{"compound": "rhombohedral SrAl2HfO6", "space_group": "R32", "method": "optB88-vdW", "remark": "doubtful", "harmonic mean of the directional hole effective masses [mₑ]": 1.978}
{"compound": "rhombohedral Rb2K2CdBi2", "space_group": "R-3m", "system": "+1% (10-10) biaxial strain", "method": "DFT-PBEsol", "remark": "doubtful", "harmonic mean of the directional hole effective masses [mₑ]": 1.194}
{"compound": "trigonal ScTlSe2O8", "space_group": "P-3m1", "method": "DFT (r2SCAN)", "remark": "doubtful", "harmonic mean of the directional hole effective masses [mₑ]": 3.493}
{"compound": "orthorhombic C3Se2", "space_group": "Cmce", "system": "cell parameters taken from C3S2", "method": "r2SCAN+D3(BJ)", "harmonic mean of the directional hole effective masses [mₑ]": 0.523}
{"compound": "triclinic C3H5N9", "space_group": "P-1", "system": "-3% (001) biaxial strain", "method": "r2SCAN+D3(BJ)-ATM", "harmonic mean of the directional hole effective masses [mₑ]": 5.272, "strain energy per atom [meV/atom]": 2.894, "average in-plane normal stress (+ tensile, − compressive) [GPa]": -1.702}
{"compound": "monoclinic ZrGeO4", "space_group": "Cm", "system": "cell parameters taken from TiGeO4", "method": "PBEsol+U", "remark": "doubtful", "harmonic mean of the directional hole effective masses [mₑ]": 6.789}
{"compound": "GaSbO4", "space_group": "C2/m", "system": "+0.75% shear strain between [010] and [001]", "method": "DFT-PBEsol", "remark": "doubtful", "harmonic mean of the directional hole effective masses [mₑ]": 5.664}
{"compound": "orthorhombic Al2NbVO8", "space_group": "Pmma", "method": "DFT-PBEsol", "harmonic mean of the directional hole effective masses [mₑ]": 1.566}
{"compound": "orthorhombic MgAg2GeSe4", "space_group": "Ama2", "method": "DFT (r2SCAN)", "harmonic mean of the directional hole effective masses [mₑ]": 0.294, "median of the optical transition energies [eV]": 4.540, "total-energy difference E − E(ordered I-4) [meV/atom]": 11.75}
{"compound": "monoclinic C2HgN2Se2", "space_group": "C2/m", "method": "rev-vdW-DF2", "harmonic mean of the directional hole effective masses [mₑ]": 0.984}
{"compound": "FrK2NbO4", "space_group": "I-42m", "system": "+1.5% shear strain between [110] and [001]", "method": "DFT (r2SCAN)", "harmonic mean of the directional hole effective masses [mₑ]": 2.901, "strain energy per atom [meV/atom]": 0.162, "τ [GPa]": 0.164}
{"compound": "tetragonal CH4N2Se", "space_group": "P-42_1m", "method": "DFT (r2SCAN)", "harmonic mean of the directional hole effective masses [mₑ]": 2.220}
{"compound": "rhombohedral Cs2InBiI6", "space_group": "R3", "system": "+1.5% shear, axes [1-100] and [0001]", "method": "DFT (r2SCAN)", "remark": "doubtful: the cells may differ in a second way, such as a distortion that only some of them made, so their differences needn't come from the stated change", "harmonic mean of the directional hole effective masses [mₑ]": 0.067}
{"compound": "MgCd4SSe4", "space_group": "R3m", "method": "DFT-PBEsol", "harmonic mean of the directional hole effective masses [mₑ]": 0.245}
{"compound": "CsNaMg2P2", "space_group": "P4mm", "method": "mTASK", "harmonic mean of the directional hole effective masses [mₑ]": 0.849}
{"compound": "CTe2", "space_group": "Pbcn", "system": "-0.8% biaxial strain in the (001) plane", "method": "DFT (LDA)", "harmonic mean of the directional hole effective masses [mₑ]": 0.457}
{"compound": "monoclinic ordered Ba0.5Sr0.5O2", "space_group": "C2/m", "system": "at 12 GPa", "method": "DFT (LDA)", "harmonic mean of the directional hole effective masses [mₑ]": 2.403}
{"compound": "triclinic Mg3ZnGe2Si2O12", "space_group": "P1", "method": "DFT-PBEsol", "harmonic mean of the directional hole effective masses [mₑ]": 2.389}
{"compound": "cubic CS2", "space_group": "Pa-3", "method": "rev-vdW-DF2", "harmonic mean of the directional hole effective masses [mₑ]": 1.607, "G_H [GPa]": 3.06, "polycrystalline Young's modulus (Hill) [GPa]": 7.96, "second-order elastic constant C11 [GPa]": 9.41, "second-order elastic constant C12 [GPa]": 5.24}
{"compound": "cubic Cs2NaInBr6", "space_group": "Fm-3m", "method": "hybrid DFT (HSE06)", "remark": "doubtful", "harmonic mean of the directional hole effective masses [mₑ]": 1.332}
{"compound": "orthorhombic ScInSi2O7", "space_group": "Imma", "system": "-1% (001) biaxial strain", "method": "DFT (r2SCAN)", "harmonic mean of the directional hole effective masses [mₑ]": 1.139, "strain energy per atom [meV/atom]": 3.616, "average in-plane normal stress (+ tensile, − compressive) [GPa]": -5.789}
{"compound": "C12H8AuN5O3", "space_group": "C2", "system": "-0.75% biaxial strain in the (001) plane", "method": "rVV10", "remark": "doubtful", "harmonic mean of the directional hole effective masses [mₑ]": 2.417}
{"compound": "triclinic C8H20Cu2I2N4S4", "space_group": "P-1", "method": "DFT (LDA)", "remark": "doubtful", "harmonic mean of the directional hole effective masses [mₑ]": 5.643}
{"compound": "monoclinic C16H12Se2", "space_group": "P2_1", "method": "r2SCAN+D3(BJ)-ATM", "harmonic mean of the directional hole effective masses [mₑ]": 3.719}
{"compound": "triclinic C20H13Br2P", "space_group": "P-1", "method": "rVV10", "remark": "doubtful", "harmonic mean of the directional hole effective masses [mₑ]": 7.357}
{"compound": "orthorhombic C2N2Te", "space_group": "Cmce", "system": "at 3 GPa", "method": "HLE16", "harmonic mean of the directional hole effective masses [mₑ]": 1.391}
{"compound": "tetragonal Ba3GeS4", "space_group": "P4/mmm", "method": "DFT (r2SCAN)", "harmonic mean of the directional hole effective masses [mₑ]": 0.385}
{"compound": "trigonal BaMn2F6", "space_group": "P-31m", "system": "cell parameters taken from SrMn2F6", "method": "DFT-PBEsol", "remark": "doubtful", "harmonic mean of the directional hole effective masses [mₑ]": 6.531}
{"compound": "SbS2", "space_group": "C2/m", "system": "+1.5% biaxial strain in the (001) plane", "method": "r2SCAN+D3(BJ)", "remark": "doubtful", "harmonic mean of the directional hole effective masses [mₑ]": 0.498}
{"compound": "tellurite (TeO2)", "system": "+1.6% [001] uniaxial strain", "method": "r2SCAN+D3(BJ)", "harmonic mean of the directional hole effective masses [mₑ]": 0.843}
{"compound": "trigonal Cd3Pb3S2Se4", "space_group": "P3m1", "method": "DFT (r2SCAN)", "harmonic mean of the directional hole effective masses [mₑ]": 1.006}
{"compound": "rhombohedral double perovskite Ba2BiSbO6", "method": "DFT (LDA)", "remark": "doubtful", "harmonic mean of the directional hole effective masses [mₑ]": 0.964}